First-principles data

- rhombohedral tellurium disulfide (R-3m): HSE06+D3 volume per atom 23.5 Å³ per atom
- orthorhombic Ca1 O6 Sn1 Ti2 (Amm2): HSE06 hybrid DFT calculated minimum direct energy gap 2.87 eV